First-principles data

formula	space group	case	functional	remark	result
BiSbTe3	P2/m	Sn on Bi's site, an ordered alloy, in the growth that favours it most, with chemical potentials relative to the elements of -0.58 eV for Sn and -0.67 eV for Bi	r²SCAN+rVV10 with HSE06 band edges + a hydrogenic model with r²SCAN's band mass	an unsure finite-size correction; not checked against measurements	formation energy (charge 0, Fermi level at VBM) 0.22 eV
orthorhombic germanium selenide	-	Agᵢ defect, with the chemical potential of silver at 0 eV with respect to the elemental reference phase	r²SCAN+rVV10 with HSE06 band edges	a lower state may be missing; the defect may not keep this charge in a larger cell; not checked against measurements	formation energy (charge +3, Fermi level at VBM) 1.06 eV
YAl3N4	Cm	Gd on Al's site, an ordered alloy, on the 2a site with 4 N neighbours at a mean 1.96 Å, in the growth that favours it most, with chemical potentials relative to the elements of -2.62 eV for Gd and -2.23 eV for Al	r²SCAN with HSE06 band edges	the host itself is unstable; the chemical potentials are unsure; not converged with the cell's size; the guest's 4f shell is frozen; not checked against measurements	formation energy (charge 0, Fermi level at VBM) 0.31 eV; formation energy (charge -1, Fermi level at VBM) 4.47 eV; defect formation enthalpy with the Fermi energy at midgap 0.31 eV
ordered inverse spinel zinc orthostannate	P4₁22	Mg_Sn defect, best-case growth conditions for incorporation, μ_Mg = -4.95 eV and μ_Sn = -3.41 eV with the elemental standard states as zero	r²SCAN with HSE06 band edges	not checked against measurements	formation energy (charge 0, Fermi level at VBM) 3.17 eV; formation energy (charge -1, Fermi level at VBM) 4.38 eV; formation energy (charge -2, Fermi level at VBM) 6.13 eV; defect formation enthalpy with the Fermi energy at midgap 2.75 eV
triclinic Ge₄Se₃S	P-1	Ta_Ge defect, ordered alloy, 2i site coordinated by 1 S and 2 Se, average bond length 2.53 Å, elemental reservoirs	HSE06 hybrid DFT	a hybrid suits this metal reservoir poorly; not checked against measurements	formation energy (charge -1, Fermi level at VBM) 1.73 eV; formation energy (charge -2, Fermi level at VBM) 3.13 eV
zircon-type ZrSiO₄	-	Li_Si defect, best-case growth conditions for incorporation, μ_Li = -3 eV and μ_Si = -7.11 eV with the elemental standard states as zero	r²SCAN with HSE06 band edges	an unsure finite-size correction; not checked against measurements	formation energy (charge -3, Fermi level at VBM) 11.71 eV; defect formation enthalpy with the Fermi energy at midgap 2.04 eV
tetragonal InAlP₂	P-4m2	Si_P defect, each chemical potential set to the energy per atom of the pure element	HSE06 hybrid DFT	not converged with the cell's size; not checked against measurements	formation energy (charge +1, Fermi level at VBM) 2.42 eV
tetragonal BTO	-	Kᵢ defect, under the most favourable growth conditions for the dopant, Δμ_K = 0 eV relative to the elemental phase	r²SCAN with HSE06 band edges + a hydrogenic model with r²SCAN's band mass	the perfect host is probably unstable at 0 K; a lower state may be missing; not checked against measurements	formation energy (charge 0, Fermi level at VBM) 6.43 eV
rock-salt lead selenide	-	Liᵢ defect, under the most favourable growth conditions for the dopant, Δμ_Li = -1.47 eV relative to the elemental phase	r²SCAN+rVV10 with HSE06 band edges + a hydrogenic model with r²SCAN's band mass	a lower state may be missing; not checked against measurements	formation energy (charge 0, Fermi level at VBM) 0.92 eV
cubic MgZn₃Se₄	P-43m	W_Mg defect, chemically ordered alloy, growth conditions giving the lowest formation energy, Δμ(W) = 0 eV, Δμ(Mg) = -2.03 eV with respect to elemental W and Mg	r²SCAN with HSE06 band edges	not checked against measurements	formation energy (charge +2, Fermi level at VBM) 0.36 eV; formation energy (charge +1, Fermi level at VBM) 1.90 eV; formation energy (charge 0, Fermi level at VBM) 4.04 eV; formation energy (charge -1, Fermi level at VBM) 6.76 eV; formation energy (charge -2, Fermi level at VBM) 9.74 eV; defect formation enthalpy with the Fermi energy at midgap 3.00 eV
Pb2ZrTiO6	R3m	P on O's site, on the 9b site with 1 Zr + 1 Ti + 1 Pb neighbours at a mean 2.19 Å, in the growth that favours it most, with chemical potentials relative to the elements of -3.52 eV for P and -2.49 eV for O	r²SCAN with HSE06 band edges	an unsure finite-size correction; not checked against measurements	formation energy (charge +7, Fermi level at VBM) -8.81 eV; defect formation enthalpy with the Fermi energy at midgap 4.77 eV
HfZrO₄ (HZO)	P-1	Pd_Zr defect, chemically ordered alloy, growth conditions giving the lowest formation energy, Δμ(Pd) = -0.08 eV, Δμ(Zr) = -9.04 eV with respect to elemental Pd and Zr	r²SCAN with HSE06 band edges	not checked against measurements	formation energy (charge 0, Fermi level at VBM) 2.06 eV; formation energy (charge -1, Fermi level at VBM) 4.52 eV; formation energy (charge -2, Fermi level at VBM) 7.05 eV; formation energy (charge -3, Fermi level at VBM) 11.35 eV; defect formation enthalpy with the Fermi energy at midgap 1.67 eV